Computed values

Calculations on V_O with 2 N substituted for 2 adjacent O near the amorphous SiO2/amorphous InGaZnO4 interface (model 2) (0.5 Å into the amorphous InGaZnO4 from interface 2) with HISS (remark: one site in one model; involves a charge at which two N have bonded as N2 or its anion; the defect moves or rebonds away from this site; an unsure charge correction; the same calculation in HSE06 missed its lab check) yield a (+6/+5) charge transition level above the a-InGaZnO4 VBM of 1.73 eV.

With HSE, we obtain for Zn on Al's site near the interface of amorphous Al2O3 on amorphous InGaZnO4 (0.9 Å into the amorphous Al2O3 from interface 1, at a site bonded to 4 O) (remark: one site in one model; a metastable level; includes a wider rearrangement of the stack; involves a charge at which the stack's own anions bond to each other; not converged with the cell's size; this method missed its lab check) a (+1/0) charge transition level above the a-InGaZnO4 VBM of 1.35 eV, a separation between the amorphous InGaZnO4 conduction-band edge and the +1/0 trap level, EC − Et of 1.27 eV, a (+1/0) charge transition level above the a-Al2O3 VBM of 1.00 eV and a separation between the amorphous Al2O3 conduction-band edge and the +1/0 trap level, EC − Et of 4.44 eV.

With HSE, we obtain for C-on-O substitutional defect near the amorphous HfO2/amorphous InGaZnO4 heterointerface (3.1 Å into the amorphous InGaZnO4 from interface 1) (remark: one site in one model; one charge is only metastable; the glass itself may hold the carrier; includes a wider rearrangement of the stack; an unsure charge correction; its depth differs with its charge; this method missed its lab check) a (+6/+4) charge transition level above the a-InGaZnO4 VBM of 3.28 eV and a (+6/+2) charge transition level above the a-InGaZnO4 VBM of 3.05 eV.